Sb_Si at the a-Pt0.50Si0.50/Si contact (sample 2, plane 1, site 1, neighbours: 2 Pt, 2 Si) by r2SCAN (our DFT code, on VASP's structure, k points: 4, spin orbit: False) → segregation energy relative to the bulk -0.85 eV, change in electron Schottky barrier height -0.102 eV
a-Ti0.50(Si,Ge)0.50/Si0.5Ge0.5 interface with As replacing Ge at site 3 of the amorphous film (1 Ti and 3 Ge neighbours, sample 11) by r2SCAN (VASP, unrelaxed, k points: 4) → segregation energy relative to the bulk -1.11 eV, change in electron Schottky barrier height -0.120 eV